Relaxed structures from a DFT study of Zn on Ga's site at the As core of the Lomer edge dislocation in GaAs (F-43m)

They can include metastable forms and reference structures, such as a clean host or a free molecule. Learned potentials proposed many of the starting structures, and made any amorphous part.

The defect in the dipole's cell (As280Ga279Zn, charge -1), relaxed in r2SCAN:
560
Lattice="19.9079 -20.1493 -2.0116 19.9108 20.1493 1.9971 0 0 16.0337" pbc="T T T"
Ga 19.948 -18.001 -0.005
As 22.045 -16.574 -0.006
As 18.067 -16.516 -0.007
Ga 20.433 -12.28 -0.029
Ga 24.417 -12.284 -0.018
Ga 16.555 -12.142 -0.015
Ga 12.637 -11.977 -0.007
As 26.505 -10.884 -0.013
As 18.539 -10.754 -0.018
As 22.441 -10.816 -0.02
As 10.618 -10.674 -0.005
As 14.643 -10.679 -0.009
Ga 8.634 -6.675 -0.003
Ga 12.598 -6.674 -0.005
Ga 16.494 -6.563 -0.006
Ga 20.367 -6.487 -0.018
Ga 24.381 -6.469 -0.011
Ga 28.47 -6.377 -0.011
Ga 32.584 -6.377 -0.012
As 10.615 -5.361 -0.004
As 6.728 -5.225 -0.003
As 14.501 -5.22 -0.003
As 18.356 -5.039 -0.008
As 22.317 -5.031 -0.009
As 26.359 -4.973 -0.008
As 34.695 -4.974 -0.013
As 30.528 -4.853 -0.011
Ga 9.395 -1.236 -0.004
Ga 11.83 -1.236 -0.004
Ga 5.548 -0.822 -0.002
Ga 15.676 -0.823 -0.007
Ga 1.538 -0.739 -0.001
Ga 19.691 -0.746 -0.008
Ga 23.728 -0.702 -0.009
Ga 37.327 -0.693 -0.014
Ga 27.822 -0.62 -0.01
Ga 33.24 -0.616 -0.013
As 19.553 -19.407 1.997
Ga 18.293 -15.098 1.995
Ga 22.249 -15.145 1.994
As 20.325 -13.672 1.998
As 24.339 -13.737 1.992
As 16.48 -13.517 1.995
Ga 18.531 -9.37 1.988
Ga 22.45 -9.378 1.985
Ga 26.495 -9.397 1.991
Ga 30.522 -9.402 1.992
Ga 10.619 -9.332 1.999
Ga 14.631 -9.335 1.996
As 8.608 -8.018 2.001
As 12.627 -8.017 1.999
As 16.581 -7.934 1.997
As 20.47 -7.903 1.994
As 24.46 -7.932 1.992
As 28.509 -7.876 1.993
Ga 10.615 -4.028 2
Ga 6.845 -3.864 2.001
Ga 14.385 -3.861 2.001
Ga 18.16 -3.629 1.996
Ga 22.13 -3.601 1.994
Ga 26.223 -3.52 1.995
Ga 34.833 -3.517 1.992
Ga 30.531 -3.359 1.993
As 8.79 -2.511 2
As 12.438 -2.51 2.001
As 5.119 -2.216 2.002
As 16.11 -2.213 1.998
As 20.048 -2.15 1.997
As 24.058 -2.12 1.995
As 36.992 -2.116 1.99
As 28.226 -2.022 1.995
As 32.83 -2.021 1.991
Ga 8.173 1.912 2.001
Ga 13.044 1.912 1.998
Ga 4.049 2.094 2.007
Ga 17.177 2.097 1.996
Ga 21.191 2.144 1.996
Ga 25.131 2.204 1.996
Ga 35.926 2.206 1.993
Ga 28.796 2.681 1.993
Ga 32.264 2.685 1.992
As 10.612 3.108 1.999
As 6.234 3.469 1.999
As 14.991 3.467 1.998
As 19.097 3.583 1.997
As 23.068 3.635 1.996
As 26.771 3.931 1.994
As 34.286 3.935 1.989
As 30.527 4.279 1.993
Ga 8.592 7.72 1.999
Ga 12.63 7.719 1.999
Ga 16.709 7.865 1.998
Ga 20.703 7.898 1.996
Ga 24.598 8.006 1.995
Ga 28.514 8.171 1.993
As 10.614 9.243 1.999
As 14.63 9.265 1.999
As 18.689 9.335 1.998
As 22.611 9.394 1.995
As 26.505 9.469 1.994
Ga 24.645 13.585 1.995
Ga 16.766 13.682 1.999
Ga 20.774 13.674 1.997
As 18.824 15.122 1.997
As 22.786 15.11 1.996
Ga 19.947 -18.004 4.001
As 22.041 -16.568 4
As 18.071 -16.513 4.001
Ga 20.437 -12.257 4
Ga 24.423 -12.288 3.999
Ga 16.55 -12.144 4.002
Ga 12.636 -11.978 4.003
As 26.506 -10.885 3.998
As 18.534 -10.753 4.002
As 22.449 -10.813 3.999
As 10.618 -10.674 4.004
As 14.642 -10.678 4.003
Ga 8.635 -6.676 4.005
Ga 12.6 -6.675 4.003
Ga 16.499 -6.569 4.002
Ga 20.367 -6.485 4
Ga 24.376 -6.475 3.998
Ga 28.468 -6.379 3.997
Ga 32.583 -6.378 3.996
As 10.616 -5.362 4.004
As 6.729 -5.227 4.004
As 14.505 -5.224 4.003
As 18.356 -5.04 4.001
As 22.316 -5.031 4
As 26.355 -4.977 3.998
As 34.694 -4.975 3.996
As 30.526 -4.854 3.996
Ga 9.395 -1.236 4.004
Ga 11.83 -1.235 4.004
Ga 5.551 -0.827 4.008
Ga 15.676 -0.822 4.002
Ga 1.539 -0.744 4.008
Ga 19.691 -0.745 4.001
Ga 23.728 -0.701 3.999
Ga 37.324 -0.697 3.995
Ga 27.822 -0.619 3.998
Ga 33.236 -0.619 3.997
As 7.745 0.529 4.005
As 13.479 0.532 4.002
As 3.676 0.688 4.01
As 17.553 0.695 4.001
As 21.585 0.743 4
As 25.623 0.815 4
As 35.427 0.816 3.995
As 29.285 1.344 3.998
As 31.773 1.346 3.996
Ga 10.61 4.635 4.004
Ga 6.393 4.911 4.005
Ga 14.828 4.91 4.002
Ga 18.883 5.007 4.001
Ga 22.852 5.052 4
Ga 26.682 5.305 3.998
Ga 34.379 5.307 3.994
Ga 30.53 5.579 3.997
As 8.576 6.214 4.004
As 12.649 6.214 4.003
As 16.794 6.411 4.002
As 20.813 6.475 4.001
As 24.666 6.629 3.999
As 28.518 6.836 3.998
As 32.539 6.838 3.995
Ga 14.641 10.756 4.003
Ga 18.688 10.781 4.002
Ga 22.613 10.788 3.999
Ga 26.517 10.815 3.999
As 16.678 12.219 4.002
As 20.671 12.248 4.001
As 24.565 12.215 3.999
As 12.63 12.274 4.003
Ga 22.981 16.524 4
Ga 19.012 16.555 4.002
As 21.093 18 4
As 19.553 -19.407 6.005
Ga 18.293 -15.098 6.006
Ga 22.249 -15.145 6.005
As 20.325 -13.672 6.002
As 24.339 -13.737 6.006
As 16.48 -13.517 6.01
Ga 18.531 -9.371 6.015
Ga 22.45 -9.378 6.013
Ga 26.495 -9.396 6.004
Ga 30.522 -9.402 6.001
Ga 10.619 -9.332 6.009
Ga 14.631 -9.335 6.009
As 8.608 -8.018 6.009
As 12.627 -8.017 6.008
As 16.581 -7.934 6.008
As 20.47 -7.903 6.007
As 24.46 -7.932 6.004
As 28.509 -7.876 6.002
Ga 10.615 -4.029 6.008
Ga 6.846 -3.867 6.009
Ga 14.385 -3.862 6.006
Ga 18.16 -3.629 6.006
Ga 22.13 -3.601 6.004
Ga 26.223 -3.52 6.001
Ga 34.832 -3.519 6
Ga 30.53 -3.36 6.001
As 8.79 -2.512 6.008
As 12.438 -2.51 6.007
As 5.121 -2.221 6.011
As 16.11 -2.213 6.005
As 20.048 -2.15 6.005
As 24.058 -2.12 6.003
As 36.992 -2.119 5.999
As 28.225 -2.023 6.001
As 32.828 -2.023 6
Ga 8.174 1.91 6.01
Ga 13.045 1.912 6.007
Ga 4.048 2.095 6.012
Ga 17.178 2.097 6.005
Ga 21.191 2.144 6.004
Ga 25.131 2.204 6.004
Ga 35.924 2.206 5.998
Ga 28.795 2.682 6.002
Ga 32.263 2.684 6.001
As 10.612 3.108 6.008
As 6.235 3.468 6.01
As 14.99 3.467 6.007
As 19.097 3.583 6.006
As 23.068 3.635 6.005
As 26.771 3.931 6.002
As 34.284 3.935 6
As 30.527 4.279 6.001
Ga 8.593 7.718 6.009
Ga 12.63 7.719 6.008
Ga 16.709 7.865 6.006
Ga 20.703 7.898 6.005
Ga 24.598 8.007 6.003
Ga 28.514 8.171 6.002
As 10.614 9.243 6.008
As 14.629 9.265 6.007
As 18.688 9.335 6.006
As 22.611 9.394 6.004
As 26.505 9.469 6.003
Ga 24.645 13.584 6.003
Ga 16.765 13.681 6.007
Ga 20.774 13.673 6.005
As 18.824 15.121 6.005
As 22.787 15.109 6.004
Ga 19.948 -18.001 8.007
As 22.046 -16.574 8.005
As 18.067 -16.516 8.008
Ga 20.433 -12.28 8.029
Ga 24.418 -12.284 8.015
Ga 16.555 -12.142 8.02
Ga 12.637 -11.977 8.014
As 26.505 -10.884 8.008
As 18.539 -10.754 8.022
As 22.441 -10.816 8.018
As 10.618 -10.674 8.013
As 14.643 -10.679 8.014
Ga 8.634 -6.676 8.014
Ga 12.598 -6.674 8.012
Ga 16.495 -6.563 8.01
Ga 20.368 -6.487 8.017
Ga 24.381 -6.469 8.007
Ga 28.47 -6.378 8.006
Ga 32.584 -6.377 8.005
As 10.615 -5.361 8.012
As 6.728 -5.226 8.014
As 14.502 -5.22 8.009
As 18.356 -5.039 8.009
As 22.317 -5.031 8.008
As 26.359 -4.973 8.004
As 34.695 -4.975 8.005
As 30.527 -4.853 8.005
Ga 9.396 -1.237 8.012
Ga 11.831 -1.237 8.012
Ga 5.551 -0.827 8.013
Ga 15.676 -0.823 8.01
Ga 1.539 -0.745 8.015
Ga 19.691 -0.746 8.01
Ga 23.728 -0.702 8.008
Ga 37.324 -0.697 8.002
Ga 27.822 -0.621 8.006
Ga 33.236 -0.619 8.004
As 7.746 0.528 8.014
As 13.479 0.531 8.011
As 3.677 0.687 8.014
As 17.553 0.694 8.009
As 21.585 0.743 8.008
As 25.623 0.815 8.008
As 35.427 0.816 8.001
As 29.285 1.343 8.006
As 31.773 1.346 8.005
Ga 10.61 4.635 8.013
Ga 6.393 4.911 8.015
Ga 14.828 4.91 8.011
Ga 18.883 5.007 8.01
Ga 22.852 5.052 8.009
Ga 26.682 5.305 8.007
Ga 34.379 5.307 8.006
Ga 30.53 5.579 8.006
As 8.576 6.214 8.014
As 12.649 6.214 8.012
As 16.794 6.411 8.011
As 20.813 6.475 8.009
As 24.666 6.629 8.007
As 28.518 6.836 8.007
As 32.539 6.838 8.006
Ga 14.641 10.756 8.012
Ga 18.688 10.781 8.01
Ga 22.613 10.788 8.008
Ga 26.517 10.816 8.007
As 16.678 12.219 8.011
As 20.671 12.248 8.009
As 24.565 12.215 8.007
As 12.63 12.274 8.012
Ga 22.981 16.521 8.009
Ga 19.012 16.553 8.01
As 21.093 17.997 8.009
As 19.553 -19.401 10.015
Ga 18.319 -15.084 10.001
Ga 22.225 -15.131 10
As 20.321 -13.665 10.03
As 24.333 -13.734 10.019
As 16.487 -13.517 10.023
Ga 18.52 -9.372 10.045
Ga 22.465 -9.379 10.038
Ga 26.498 -9.392 10.013
Ga 30.525 -9.401 10.01
Ga 10.618 -9.331 10.017
Ga 14.63 -9.331 10.019
As 8.607 -8.018 10.018
As 12.625 -8.016 10.016
As 16.577 -7.927 10.01
As 20.47 -7.911 10.015
As 24.466 -7.924 10.006
As 28.514 -7.874 10.01
Ga 10.615 -4.029 10.017
Ga 6.845 -3.864 10.018
Ga 14.385 -3.862 10.016
Ga 18.16 -3.63 10.015
Ga 22.131 -3.602 10.013
Ga 26.223 -3.521 10.01
Ga 34.833 -3.517 10.009
Ga 30.531 -3.359 10.01
As 8.79 -2.511 10.017
As 12.438 -2.511 10.017
As 5.12 -2.217 10.02
As 16.11 -2.214 10.014
As 20.048 -2.151 10.013
As 24.058 -2.12 10.012
As 36.992 -2.116 10.008
As 28.226 -2.023 10.01
As 32.83 -2.021 10.009
Ga 8.174 1.912 10.019
Ga 13.044 1.912 10.015
Ga 4.05 2.093 10.016
Ga 17.177 2.097 10.014
Ga 21.191 2.143 10.013
Ga 25.13 2.204 10.012
Ga 35.926 2.206 10.004
Ga 28.795 2.681 10.011
Ga 32.264 2.685 10.01
As 10.613 3.108 10.017
As 6.235 3.469 10.02
As 14.99 3.467 10.015
As 19.097 3.583 10.014
As 23.068 3.635 10.013
As 26.771 3.931 10.011
As 34.285 3.935 10.011
As 30.527 4.278 10.01
Ga 8.592 7.72 10.019
Ga 12.63 7.719 10.017
Ga 16.709 7.865 10.015
Ga 20.703 7.898 10.013
Ga 24.598 8.007 10.012
Ga 28.514 8.171 10.011
As 10.614 9.243 10.017
As 14.63 9.265 10.016
As 18.689 9.335 10.015
As 22.611 9.394 10.012
As 26.505 9.469 10.012
Ga 24.645 13.584 10.012
Ga 16.766 13.681 10.015
Ga 20.774 13.673 10.014
As 18.824 15.121 10.015
As 22.787 15.109 10.014
Ga 19.949 -17.99 12.018
As 22.038 -16.556 12.016
As 18.076 -16.498 12.017
Zn 20.456 -12.256 12.017
Ga 24.413 -12.253 12.015
Ga 16.572 -12.113 12.019
Ga 12.632 -11.975 12.02
As 26.519 -10.883 12.015
As 18.562 -10.767 12.019
As 22.441 -10.816 12.015
As 10.614 -10.674 12.021
As 14.636 -10.681 12.019
Ga 8.634 -6.675 12.022
Ga 12.599 -6.674 12.02
Ga 16.495 -6.567 12.019
Ga 20.369 -6.49 12.017
Ga 24.38 -6.473 12.015
Ga 28.47 -6.377 12.014
Ga 32.584 -6.377 12.013
As 10.615 -5.361 12.021
As 6.728 -5.225 12.022
As 14.503 -5.222 12.02
As 18.356 -5.041 12.018
As 22.317 -5.032 12.016
As 26.358 -4.974 12.015
As 34.695 -4.974 12.013
As 30.528 -4.853 12.014
Ga 9.396 -1.236 12.021
Ga 11.83 -1.236 12.021
Ga 5.548 -0.822 12.024
Ga 15.676 -0.823 12.019
Ga 1.538 -0.739 12.024
Ga 19.691 -0.746 12.017
Ga 23.728 -0.702 12.016
Ga 37.327 -0.693 12.011
Ga 27.822 -0.62 12.015
Ga 33.24 -0.616 12.013
As 7.745 0.529 12.023
As 13.479 0.531 12.02
As 3.675 0.694 12.025
As 17.553 0.694 12.018
As 21.585 0.743 12.017
As 25.623 0.815 12.017
As 35.432 0.822 12.013
As 29.286 1.343 12.015
As 31.774 1.347 12.014
Ga 10.609 4.636 12.021
Ga 6.386 4.92 12.024
Ga 14.828 4.91 12.019
Ga 18.884 5.006 12.018
Ga 22.852 5.051 12.017
Ga 26.682 5.305 12.015
Ga 34.386 5.314 12.014
Ga 30.531 5.579 12.014
As 8.576 6.215 12.023
As 12.649 6.214 12.021
As 16.794 6.411 12.019
As 20.814 6.475 12.018
As 24.666 6.629 12.016
As 28.518 6.836 12.015
As 32.54 6.837 12.014
Ga 14.643 10.756 12.02
Ga 18.688 10.782 12.019
Ga 22.612 10.788 12.017
Ga 26.516 10.816 12.016
As 16.679 12.22 12.02
As 20.671 12.248 12.018
As 24.564 12.215 12.016
As 12.632 12.275 12.021
Ga 22.981 16.524 12.018
Ga 19.012 16.555 12.019
As 21.093 18 12.018
As 19.553 -19.401 14.021
Ga 18.319 -15.085 14.034
Ga 22.225 -15.131 14.033
As 20.321 -13.665 14.004
As 24.332 -13.734 14.011
As 16.487 -13.517 14.015
Ga 18.519 -9.372 13.991
Ga 22.465 -9.379 13.992
Ga 26.498 -9.392 14.016
Ga 30.525 -9.4 14.018
Ga 10.618 -9.331 14.025
Ga 14.63 -9.331 14.019
As 8.607 -8.017 14.026
As 12.625 -8.016 14.025
As 16.577 -7.927 14.028
As 20.47 -7.911 14.019
As 24.466 -7.924 14.024
As 28.514 -7.873 14.019
Ga 10.615 -4.029 14.025
Ga 6.844 -3.863 14.026
Ga 14.385 -3.862 14.024
Ga 18.16 -3.63 14.02
Ga 22.131 -3.602 14.019
Ga 26.224 -3.52 14.019
Ga 34.834 -3.517 14.017
Ga 30.532 -3.358 14.018
As 8.79 -2.511 14.025
As 12.438 -2.511 14.026
As 5.119 -2.216 14.028
As 16.11 -2.213 14.023
As 20.048 -2.151 14.022
As 24.058 -2.12 14.021
As 36.993 -2.115 14.016
As 28.226 -2.023 14.019
As 32.831 -2.02 14.017
Ga 8.171 1.914 14.027
Ga 13.043 1.912 14.024
Ga 4.04 2.106 14.028
Ga 17.177 2.097 14.022
Ga 21.191 2.143 14.021
Ga 25.131 2.204 14.021
Ga 35.937 2.217 14.015
Ga 28.796 2.681 14.019
Ga 32.266 2.686 14.018
As 10.611 3.109 14.025
As 6.232 3.471 14.027
As 14.99 3.467 14.024
As 19.097 3.583 14.022
As 23.068 3.635 14.021
As 26.772 3.931 14.019
As 34.286 3.936 14.017
As 30.528 4.278 14.018
Ga 8.6 7.724 14.026
Ga 12.634 7.72 14.025
Ga 16.711 7.865 14.023
Ga 20.703 7.898 14.022
Ga 24.597 8.006 14.02
Ga 28.512 8.171 14.019
As 10.621 9.244 14.025
As 14.633 9.265 14.024
As 18.689 9.335 14.023
As 22.61 9.394 14.021
As 26.503 9.47 14.02
Ga 24.645 13.585 14.02
Ga 16.766 13.682 14.024
Ga 20.774 13.674 14.022
As 18.824 15.122 14.023
As 22.786 15.11 14.022
As 7.745 0.529 16.031
As 13.479 0.531 16.028
As 3.674 0.695 16.032
As 17.553 0.694 16.026
As 21.585 0.743 16.025
As 25.623 0.815 16.025
As 35.432 0.822 16.018
As 29.286 1.343 16.023
As 31.774 1.347 16.021
Ga 10.609 4.636 16.029
Ga 6.385 4.92 16.029
Ga 14.828 4.91 16.028
Ga 18.884 5.007 16.026
Ga 22.852 5.051 16.025
Ga 26.682 5.305 16.023
Ga 34.386 5.314 16.019
Ga 30.531 5.579 16.022
As 8.576 6.215 16.029
As 12.649 6.214 16.028
As 16.794 6.411 16.027
As 20.814 6.475 16.026
As 24.666 6.628 16.024
As 28.518 6.836 16.023
As 32.54 6.837 16.02
Ga 14.643 10.756 16.028
Ga 18.688 10.782 16.027
Ga 22.612 10.789 16.025
Ga 26.516 10.816 16.024
As 16.679 12.22 16.028
As 20.671 12.249 16.026
As 24.564 12.215 16.024
As 12.632 12.275 16.029
Ga 22.98 16.525 16.026
Ga 19.013 16.556 16.027
As 21.093 18.002 16.026
